Computed values

PdAu (#166), neutral interstitial O atom (O_i), 32-atom supercell, Pd-rich conditions by PBE+rVV10L (remark: doubtful: it includes the strain energy of another functional's geometry) → formation energy 0.85 eV
ordered Ge0.5Si2.5N4 (#6), neutral missing Si atom (v_Si) (site 3 of 5), 28-atom cell, μi = μi(pure element) by PBEsol → formation energy 11.76 eV
Ti2InC MAX phase, neutral missing C atom (v_C), 32-atom cell, μi = μi(pure element) by PBEsol → formation energy 3.39 eV
ordered Hf0.75Zr0.25O2 (#111), neutral interstitial Hf (Hf_i), 24-atom cell, μi = μi(pure element) by r2SCAN (remark: doubtful: it includes the strain energy of another functional's geometry) → formation energy 3.98 eV
FeSbO4 (Cmmm), neutral Sb vacancy, 24-atom cell, from the pure elements by optB88-vdW (remark: doubtful: it includes the strain energy of another functional's geometry) → formation energy 5.19 eV
o-hafnia (#29), neutral missing Hf atom (v_Hf), 24-atom supercell, O-rich conditions by PBE (remark: doubtful: it includes the strain energy of another functional's geometry) → formation energy 5.03 eV
GeSi3C3Sn (R3m), neutral H interstitial, 32-atom cell, from the pure elements by PBE (remark: doubtful: it includes the strain energy of another functional's geometry) → formation energy 0.51 eV
ordered MoSe1.5Te0.5 (#156), neutral Mo on the Se site (Mo_Se) (site 1 of 3), 24-atom cell, μi = μi(pure element) by rev-vdW-DF2 → formation energy 5.07 eV
BiSb3SeTe5 (#8), neutral missing Sb atom (v_Sb) (site 3 of 3), 30-atom cell, μi = μi(pure element) by PBEsol+D3(BJ) (remark: doubtful: it includes the strain energy of another functional's geometry) → formation energy 2.36 eV
HfTa2NbC4 (#10), neutral Hf on the Ta site (Hf_Ta) (site 2 of 2), 32-atom cell, μi = μi(pure element) by PET-OMAD-S (machine-learned potential) → formation energy -0.69 eV
ZrSiC2 (#156), neutral Zr on the Si site (Zr_Si) (site 1 of 3), 36-atom cell, μi = μi(pure element) by SevenNet-0+D3(BJ) (machine-learned potential) → formation energy -0.63 eV
BaAu2 (#191), neutral missing Au atom (v_Au), 36-atom supercell, Ba-rich conditions by PBEsol → formation energy -0.13 eV
rock-salt lead(II) telluride, neutral Pb on the Te site (Pb_Te), 32-atom supercell, Te-rich conditions by PBE (remark: doubtful: it includes the strain energy of another functional's geometry) → formation energy 2.97 eV
SC16 gallium(III) arsenide, neutral missing Ga atom (v_Ga), 32-atom supercell, Ga-rich conditions by PBE → formation energy 1.82 eV
Hf3CN2 (#12), neutral missing Hf atom (v_Hf) (site 1 of 2), 30-atom cell, μi = μi(pure element) by SevenNet-l3i5 (machine-learned potential) → formation energy 3.66 eV
zirconium carbosulfide MAX phase, neutral missing C atom (v_C), 32-atom cell, μi = μi(pure element) by r2SCAN → formation energy 3.47 eV
bismuth oxyselenide (#139), neutral missing Bi atom (v_Bi), 25-atom cell, μi = μi(pure element) by PBEsol → formation energy 4.46 eV
B2 CoAl (Pm-3m), neutral Al vacancy, 32-atom cell, Al-rich by PBE (remark: doubtful: it includes the strain energy of another functional's geometry) → formation energy 2.89 eV
ordered Ga0.75Al0.25P0.25As0.75 (#160), neutral missing P atom (v_P), 32-atom cell, μi = μi(pure element) by r²SCAN+D3(BJ) (remark: doubtful: it includes the strain energy of another functional's geometry) → formation energy 3.62 eV
NbW2Mo2 (I4mm), neutral Nb vacancy, 25-atom cell, from the pure elements by LDA (remark: doubtful: it includes the strain energy of another functional's geometry) → formation energy 4.91 eV
ordered Mg0.75Zn0.25O (#65), neutral missing Zn atom (v_Zn), 32-atom cell, μi = μi(pure element) by r2SCAN → formation energy 5.82 eV
Zr3NbC4 (#166), neutral missing C atom (v_C) (next to 3 Nb and 3 Zr), 32-atom cell, μi = μi(pure element) by PBEsol (remark: doubtful: it includes the strain energy of another functional's geometry) → formation energy 1.01 eV
Sr2PtAgAs2 (#187), neutral Pt on the Ag site (Pt_Ag), 24-atom cell, μi = μi(pure element) by SevenNet-0 (machine-learned potential) → formation energy -0.70 eV
MgBe3O4 (#8), neutral missing Be atom (v_Be) (site 1 of 3), 32-atom cell, μi = μi(pure element) by PBE (remark: doubtful) → formation energy 7.91 eV
ordered Ta0.25Nb0.75P (#5), neutral Nb on the Ta site (Nb_Ta), 32-atom cell, μi = μi(pure element) by SCAN (remark: doubtful: it includes the strain energy of another functional's geometry) → formation energy -0.19 eV
ordered Sn0.75Ge0.25O2 (#65), neutral missing Sn atom (v_Sn) (site 1 of 2), 48-atom cell, μi = μi(pure element) by r2SCAN → formation energy 13.08 eV
TaVN2 (P-6m2), neutral V vacancy, 36-atom cell, from the pure elements by PBEsol → formation energy 4.64 eV
Sr2TiRuO6 (I4/m), neutral Ti-on-Sr antisite, 30-atom cell, from the pure elements by PBE → formation energy 1.31 eV
Cd3S2Se (P3m1), neutral S vacancy (site 1 of 2), 54-atom cell, from the pure elements by LDA (remark: doubtful: it includes the strain energy of another functional's geometry) → formation energy 4.11 eV
Hf3Nb2C5 (#12), neutral missing C atom (v_C) (site 2 of 3), 30-atom cell, μi = μi(pure element) by r2SCAN → formation energy 1.36 eV
Si5C3Ge2 (#8), neutral missing Si atom (v_Si) (site 5 of 5), 30-atom cell, μi = μi(pure element) by PBEsol (remark: doubtful: it includes the strain energy of another functional's geometry) → formation energy 0.30 eV
wurtzite mercuric sulfide, neutral Hg on the S site (Hg_S), 36-atom supercell, S-rich conditions by r²SCAN+rVV10 (remark: doubtful: it includes the strain energy of another functional's geometry) → formation energy 2.83 eV